{"formula": "Bi3InSb2Te9", "case": "neutral Te vacancy (site 7 of 9) in a sheet, 30-atom cell, from the pure elements", "xc": "r2SCAN", "formation energy [eV]": 1.44}